Computed values

Q: What does RPBE give for S substituted for Si at the (011) twin boundary in TiSi2 (C54 structure) (solute density 0.88 per nm², axis labels chosen so that a < b < c) (remark: not checked against measurements; the solute's site lies off the boundary plane)?
A: The energy of segregation from the same kind of site in bulk TiSi2 to the most stable site (negative if bound) is 0.04 eV.

Q: What does ωB97M-V//PBE0-D3(BJ) give for the gas-phase reaction Ti(MeCp)(OtBu)3 → Ti(MeCp)(OH)(OtBu)2 + Me2C=CH2 (remark: not checked against measurements)?
A: The single-step enthalpy barrier at 298 K is 228.5 kJ/mol, the ΔG‡ (298 K, 1 bar), one step is 227 kJ/mol, the ΔG‡ (500 K, 1 bar), one step is 226 kJ/mol and the ΔG‡ (700 K, 1 bar), one step is 224 kJ/mol.

Q: What does r2SCAN with semicore states give for an O atom (bonded to 1 Ga and 3 Zn at 1.86 to 2.05 Å) in InGaZnO4 in a low-density amorphous state at 4.75 g/cm³ (defect-free, melt-quenched sample 5) (remark: such values missed their lab check; a learned potential made the glass)?
A: The ¹⁷O C_Q is -2.79 MHz.

Task: estimate the r2SCAN with semicore states result for a Ga atom (bonded to 4 O at 1.84 to 1.89 Å) in amorphous InGaZnO_x (In/Ga/Zn molar ratio 4/2/3) (defect-free, melt-quenched sample 1) (remark: such values missed their lab check; a learned potential made the glass).
Answer: ⁷¹Ga C_Q -19.8 MHz

Q: What does HSE06 on r2SCAN geometries give for a Zn atom (bonded to 5 O; to 6 O without the defect; 3.47 Å from the defect) at an O vacancy holding one H (charge +1; as H on metal; the missing O was bonded to 2 In, 1 Ga and 1 Zn; nearest metals In at 1.8 Å, Zn at 2.2 Å, Ga at 2.2 Å, In at 2.5 Å and Zn at 3.4 Å) in amorphous InGaZnO_x (In/Ga/Zn molar ratio 1/3/6) (remark: such values missed their lab check; a learned potential made the glass; includes a lasting rearrangement of the glass)?
A: The electric quadrupole interaction constant C_Q(⁶⁷Zn) is -22.6 MHz.

Task: estimate the DD-r2SCAN result for Cd on Si's site in alpha-quartz SiO2 (P3221) (net spin 4 μB at charge +2 and 3 μB at charge +1, in a metastable form at charge +1) (remark: the same atoms are lower as another defect; the spin is unsure; such values missed their lab check).
Answer: reorganization energy in charge state +2, from the optimized geometry of charge state +1 1.38 eV, Huang–Rhys factor on the q = +2 potential energy surface, starting from the q = +1 structure 55, effective vibrational quantum ħΩ at charge +2 along the generalized coordinate Q between charge states +2 and +1 20 meV, reorganization energy in charge state +1, from the optimized geometry of charge state +2 1.51 eV, Huang–Rhys factor on the q = +1 potential energy surface, starting from the q = +2 structure 51 and effective vibrational quantum ħΩ at charge +1 along the generalized coordinate Q between charge states +2 and +1 24 meV

Task: estimate the transition-state theory on optB88-vdW//r2SCAN+rVV10 result for MoO2Cl2 adsorbed on a full inhibitor layer of 2,2,6,6-tetramethyl-3,5-heptanedione (enol) (bound by Hthd + NH2* → C11H19O2* + NH3; 1.7 per nm²) on amorphous Si3N4 with 4.3 NH2 and 4.3 NH per nm² (1.16 nm² cell, gas at 10 Pa) (remark: not checked against measurements; one patch of a glass that a learned potential made; the slab has a lower form; with estimated vibrations).
Answer: log10 of the equilibrium fractional coverage by the intact molecule at 400 °C, ignoring reactions -9.5

Q: What does transition-state theory on r2SCAN+rVV10 (no better than guessing on published processes) give for the initial uptake of (cyclopentadienyl)tris(dimethylamido)hafnium after the inhibitor N,N-dimethylaniline (100 Pa; a full layer wherever it stays) on clean W(110) compared with amorphous SiO2 with an OH density of 4.1 nm⁻² (precursor partial pressure 10 Pa) (remark: this method missed its lab check on sticking probabilities; first steps on ideal surfaces, not a film's selectivity; one patch of a glass that a learned potential made; the slab has a lower form; this approach missed its lab check on selectivity; uptake on W(110) is rough)?
A: The orders of magnitude by which uptake on W(110) is faster than on SiO2 at 150 °C is -19.3, the orders of magnitude by which uptake on W(110) is faster than on SiO2 at 250 °C is -17.7 and the orders of magnitude by which uptake on W(110) is faster than on SiO2 at 350 °C is -16.6.